Computed values

Formula	Symmetry	Case	Functional	Remark	Result
Zr2Ti3	Cm	neutral Zr vacancy (next to 6 Ti and 6 Zr), 30-atom cell, Ti-rich	PBEsol	-	energy of formation 2.2 eV
rhombohedral IrPt	No. 166	neutral iridium vacancy defect, platinum-rich, 32 atoms/cell	LDA	-	energy of formation 1.5 eV
hexagonal NbSnS$_2$	No. 194	indium substitutional on tin, substitution level 1/8	PBEsol	-	substitutional energy 0.0 eV
orthorhombic WMo$_2$VS$_8$	No. 44	neutral sulfur vacancy defect (site 2 of 4), 24 atoms per supercell	PBE+D3(BJ)	-	D(E) averaged from about 0.4 eV below to about 0.4 eV above E$_F$ 0.226 states/eV per atom; spin polarisation in the vicinity of the Fermi level -4.29 %; net spin magnetisation per cell 1.302 μ_B; largest atomic spin magnetic moment 0.371 μ_B
GeSiC2	R3m	-	LDA	-	computed band-gap energy 0.4 eV
KO3Br	R3m	(11-20) surface, 18.1 Å film	HSE06	-	electron affinity 1.7 eV
rhombohedral CdSnS$_3$(11-20) surface	No. 148	d$_{slab}$ = 6.6 Å	MACE-MPA-0 (machine-learned potential)	-	surface energy σ 0.2 J m-2
monoclinic ZrTiGe$_2$Si$_2$(100) surface	No. 5	d$_{slab}$ = 10.9 Å	PBEsol	-	D(E) averaged from about 0.2 eV below to about 0.2 eV above E$_F$ 0.494 states/eV per atom
hexagonal La$_3$VO$_6$	No. 189	-	WC	-	largest atomic spin magnetic moment 1.686 μ_B
orthorhombic Th$_2$CeO$_6$(001) surface	No. 71	d$_{slab}$ = 17.5 Å	SevenNet-l3i5 (machine-learned potential)	-	surface energy σ 1.2 J m-2
trigonal GaCCl	No. 164	neutral gallium self-interstitial, 24 atoms per supercell, pure elements as reference	LDA	doubtful: it includes the strain energy of another functional's geometry	energy of formation 0.6 eV
Ga4AlN5	I-4	Se substituting for N (next to 4 Ga), 1 in 15	PBEsol	-	lattice constant a 7.215 Å; unit-cell parameter c 4.556 Å; average distance from the dopant site to its 4 nearest neighbors 2.356 Å; ΔV$_{atom}$/V$_{atom}$ 5.910 %
AlN	-	sheet	TPSS	-	ionisation energy 5.3 eV
trigonal Mg$_3$Zn$_3$S$_5$Se	No. 156	neutral selenium vacancy defect, 48 atoms per supercell	PBEsol	-	mean radial displacement of the defect's first coordination shell (positive outward) -0.248 Å; maximum host-atom displacement 0.603 Å
monoclinic GeCSi$_6$	No. 8	-	PBEsol	-	volume per atom 18 Å³ per atom
sinoite (Si$_2$N$_2$O)	-	(010) face, d$_{slab}$ = 11.1 Å	vdW-DF-cx	doubtful: it includes the strain energy of another functional's geometry	surface energy σ 2.4 J m-2